Computed values

At the r²SCAN+rVV10 level, the band of the bend of OH bonded to Si (mixed with the Si-O stretch of OH bonded to Si; one mode per cell) at the reacting site before the step O-SiH3* + H2O → O-SiH2(OH)* + H2 (earlier: SiH3(NiPr2) binds at O-H and loses NiPr2 as HNiPr2) on Q³ α-cristobalite SiO2(101) surface (4.9 SiOH nm⁻²) (1.6 nm² per periodic cell) (remark: such values missed their lab check in r2SCAN+rVV10) shows a harmonic normal-mode frequency of 880 cm-1. According to r²SCAN-D4//ωB97X-D3(BJ), gaseous VOBr (name: bromooxovanadium) (remark: not checked against measurements) has an IP_vert of 8.86 eV, an adiabatic ionization potential of 8.31 eV, a vertical electron affinity of 1.85 eV, an AEA of 2.01 eV and a vertical detachment energy (VDE) of the anion of 2.06 eV. At the rev-vdW-DF2 level, surface-bound SiCl2I on silicon-terminated TaSi2(10-12) shows a shortest adsorbate-to-substrate Si–Ta bond distance of 2.57 Å, a shortest adsorbate-to-substrate I–Si bond distance of 3.09 Å, a shortest adsorbate-to-substrate I–Ta bond distance of 3.10 Å, an intra-adsorbate Cl–Si bond length of 2.10 Å and an intra-adsorbate Si–I bond length of 2.72 Å. According to ωB97M-V//ωB97X-D3(BJ), gaseous SiCl3(OAc) (name: (acetato)trichlorosilane) has an O 2p component of the MO emptied upon vertical ionization of 81 %, a C 2p component of the MO emptied upon vertical ionization of 9 %, a Cl 3p component of the MO emptied upon vertical ionization of 6 % and an rms radius of the hole orbital for vertical ionization of 1.6 Å. According to a collision-limit estimate on PBE0-D3(BJ), the gas-phase reaction GaEt3(OH2) → GaEt3 + H2O (remark: not checked against measurements) has an upper-limit estimate of log10(k∞ / s⁻¹) at T = 200 °C of 12.9. According to a collision-limit estimate on ωB97M-V//PBE0-D3(BJ), the gas-phase reaction MoCp2H2 → MoCp2H + H (remark: not checked against measurements) has an upper-limit estimate of log10(k∞ / s⁻¹) at T = 200 °C of -13.3, an upper-limit estimate of log10(k∞ / s⁻¹) at T = 300 °C of -8.0 and an upper-limit estimate of log10(k∞ / s⁻¹) at T = 400 °C of -4.3. At the r²SCAN+rVV10 level, graphene with an adsorbed Al_6 cluster (best structure from the search, no reaction with the substrate) (remark: this method missed its lab check; the program warned about an electronic state) shows an island binding energy per atom with respect to well-separated adatoms (> 0 if bound) of 1.16 eV, a formation energy per atom relative to the bulk metal of 1.57 eV, an average energy per atom needed to remove all atoms of the cluster from the surface to vacuum as free atoms of 2.17 eV, a dissociation energy into adsorbed 4-atom and 2-atom clusters of 3.78 eV and a dissociation energy into adsorbed 3-atom and 3-atom clusters of 3.90 eV. At the r²SCAN+rVV10 level, a-HfO2/a-SiO2 interface with a nearby oxygen vacancy (2.0 Å into the amorphous HfO2 from interface 1, total charge 0, reaction: among the atoms of the O vacancy + H2, a step that breaks Hf-H, Hf-O, Hf-H, Hf-O, Hf-O and Hf-H and forms Hf-O, Hf-H, Hf-O, Hf-O, Hf-O, Hf-O, Hf-H, Hf-H and O-Si) (remark: one path at one site in one model; a more direct path may be much lower; may include a change elsewhere in the stack; a doubtful saddle; no saddle lies above both ends; not checked against measurements) shows a reverse energy barrier of 1.15 eV. According to r²SCAN on r²SCAN+rVV10 geometries, Y in place of Hf at the head-to-tail 90° domain wall on (011) in polar orthorhombic (Pca21) HfO2 (a twin that exchanges b and c, by the operation (a,c,b), charge -1, defect at (0, 0, 0) of the non-polar parent's cell, one defect per 74 Å² of wall, wall moving with oxygen staying in its cation tetrahedron) (remark: not checked against measurements) has a barrier to domain-wall motion in the defect-free reference, same wall area of 0.064 eV. At the r²SCAN + T-matrix and Boltzmann transport level, H on N's site in β-Si3N4 [P63/m] (2c (on the threefold axis) N site, neutral, H relaxed off the site, 1e20 defects/cm³) (remark: this method missed its lab check; this method makes the pure crystal's conductivity far too high; rough, as an atom is too loosely held to be harmonic) shows an avg. phonon-defect relaxation rate 1/τ_def (f = 2 THz) of 7.1 ns⁻¹, an avg. phonon-defect relaxation rate 1/τ_def (f = 3 THz) of 41 ns⁻¹, an avg. phonon-defect relaxation rate 1/τ_def (f = 4 THz) of 100 ns⁻¹, an avg. phonon-defect relaxation rate 1/τ_def (f = 6 THz) of 160 ns⁻¹, an avg. phonon-defect relaxation rate 1/τ_def (f = 8 THz) of 130 ns⁻¹ and an avg. phonon-defect relaxation rate 1/τ_def (f = 12 THz) of 110 ns⁻¹. At the r²SCAN on HSE06 geometries level, the (Au_Si–N_Si) defect complex in c-silicon (charge -1, spin 1/2, about Cs symmetry, nucleus: Si with 3 Si at 2.31 to 2.34 Å and 1 Au at 2.36 Å, 2.36 Å from the atom with the most spin) (remark: rough, as it's sensitive to the k-mesh; the isotropic part lacks core polarization) shows a ²⁹Si isotropic hyperfine coupling constant of 24.3 MHz and an anisotropic part b of the silicon-29 hyperfine interaction (where A∥ = a + 2b) of 1.00 MHz. According to DFT-LDA, the Ga2Se3 analogue of monolayer α-In2Se3 (in a form with sixfold metals and the middle anion centred (AbCaB), on its own relaxed lattice) (remark: not checked against measurements; the gap closes away from the polar form, so it's sensitive to the k-mesh) has a total energy minus that of the polar structure of 279.76 meV per 5-atom cell. At the PBEsol on rescaled r²SCAN geometries level, a suspended (110)-oriented film, 0.71 nm in thickness, of tetragonal copper dialuminide [#140] (slab of 7 atomic layers cleaved to leave Al 0.77 Å above the underlying Cu plane on each face) (remark: not checked against measurements) shows a formation energy per atom relative to the bulk compound at 0 K (chemical potential of excess atoms taken from copper metal) of 0.281 eV per atom and an E_excess/A_nominal at 0 K (surplus atoms vs. metallic Cu) of 1.10 J m⁻². At the HSE06 hybrid DFT level, Ni_i in 2H-molybdenum diselenide [#194] (chemical potentials referenced to the elemental phases) (remark: a lower state may be missing; a hybrid suits this metal reservoir poorly; not checked against measurements) shows a defect formation energy with EF halfway between the VBM and CBM of 0.88 eV, an equilibrium charge state for a mid-gap Fermi level of 0.00 e, a charge-state +1 formation energy (EF at the VB maximum) of 0.31 eV and a charge-state 0 formation energy (EF at the VB maximum) of 0.88 eV. At the rev-vdW-DF2//r²SCAN+rVV10 level, the reaction [CH3S]* + Ru(tmm)(CO)3 → [CH3S]Ru(tmm)(CO)2* + CO (Ru(tmm)(CO)3 = tricarbonyl(trimethylenemethane)ruthenium) at a full inhibitor layer of methanethiol (bound by MeSH → CH3S* + ½ H2; 6.2 per nm²), less one molecule per cell, on clean TiN(100) surface (in-plane cell area 1.78 nm²) (remark: not checked against measurements; an unconfirmed saddle) shows a transition-state energy referenced to the reactants at infinite separation of 1.65 eV and a transition-state energy relative to the adsorbed state of 1.81 eV. At the r²SCAN+rVV10//rev-vdW-DF2 level, the surface reaction cyclo[C(CHCH)CHCHCHCH](ads) → cyclo[C(CHC)CHCHCHCH](ads) + H(ads) on Ir(111) (remark: the same calculation in rev-vdW-DF2 missed its lab check) shows an activation barrier relative to the adsorbed reactant of 0.53 eV. According to r2SCAN meta-GGA, an O atom (neighbours Zn at 1.89 Å (which has 3 O), Zn at 1.99 Å (3 O), Zn at 1.99 Å (4 O), Zn at 2.05 Å (4 O); 2.97 Å from the defect) at an O vacancy (charge +1; the missing O was bonded to 5 Zn; nearest metals Zn at 2.2 Å, Zn at 2.2 Å, Zn at 2.3 Å, Zn at 2.4 Å and Zn at 2.7 Å) in amorphous oxide of Ga and Zn in the atomic ratio 1:5 (remark: a learned potential made the glass; it may ionize in a larger cell; this form is never the stable one in HSE06) has a s-like net spin within the atom's PAW radius of 0.008 electrons and a p-electron spin moment of the atom within its PAW sphere of 0.045 electrons. At the rev-vdW-DF2 level, the formation of one gas-phase Cr2F4O4 molecule from 2 formula units of solid CrO2F2 (layered form in space group P21/c, primitive cell containing 4 formula units) (remark: this method missed its lab check on differences between like compounds; the volume may be wrong, to judge by measurements; the crystal's bond lengths may be wrong, to judge by measurements) shows a zero-point contribution to ΔH_sub of -2.3 kJ mol⁻¹. According to rev-vdW-DF2//r²SCAN+rVV10, AlMe3 adsorbed on fluorinated rutile GeO2(110), with 5.6 terminal F and 5.6 bridging F per nm² (coverage 0.93 per nm², reacted: split into AlCH3 (on F and O) and C2H6 (unbound), 2 Al-C bonds opened and 1 C-C bond formed) (remark: not checked against measurements; electrons probably enter the slab's conduction band, so it's sensitive to the cell and method; depends on the slab's thickness) has a reactive adsorption energy (against half a free Al2Me6 molecule) of -2.58 eV. At the r²SCAN-D4//ωB97X-D3(BJ) level, gaseous Ti(NEt2) (name: (diethylamido)titanium) (remark: not checked against measurements) shows a vertical detachment energy (VDE) of the anion of 0.52 eV. According to RPBE on r²SCAN+rVV10 geometries, one Zn atom on free-standing monolayer 1T-SnS2 with one S vacancy in the upper face (remark: not checked against measurements; may not be converged; a trap on the path costs more to leave; from below, a trap on the path costs more to leave) has an out-of-plane diffusion barrier across the sheet from the top side, from the landing site of 0.55 eV and an activation energy for passing through the sheet from below, starting from the landing site of 0.90 eV. At the DFT-LDA level, layered hexagonal (held flat) AlN with Mg on 25% of the cation sites and Si on 25% of the cation sites (stress-free, one quasi-random Al24Mg12Si12N48 cell) (remark: not checked against measurements) shows an energy relative to the wurtzite phase of 221.8 meV per formula unit. At the transition-state theory on rev-vdW-DF2//r²SCAN+rVV10 level, HfI4 adsorbed on bare (111) face of copper (0.88 nm² surface unit cell, gas-phase pressure of 10 Pa) (remark: this method missed its lab check on desorption) shows a log10 θ_mol,eq (fractional, non-reactive) at 250 °C of 0.0. According to ωB97X-D3(BJ), the pre-reaction complex of the gas-phase insertion RhCl(CO)2 + SiF2 → Rh(SiClF2)(CO)2 (spin-zero state) has a r(Rh–Cl) of the scissile bond of 2.32 Å, a Mayer bond index of the Rh-Cl bond that the reaction cleaves of 0.86, a r(Rh–Si) for the bond made in the reaction of 2.16 Å, a Mayer bond order for the rhodium–silicon bond established in the course of the reaction of 1.34, a r(Si–Cl) for the bond made in the reaction of 4.49 Å and a Mayer bond order for the silicon–chlorine bond established in the course of the reaction of 0.09.